Computed values

Y3Ni13B2 (No. 191)
functional: DFT-LDA
total magnetic moment per atom: 0.00 μB per atom
expt.: Y3Ni13B2 (phase not stated): saturation moment per atom = 0.0139 μB (5 K, in 5 T, weak ferromagnetism)

Co2NiSn (F-43m)
functional: GGA-PBEsol
total magnetic moment per atom: 0.67 μB per atom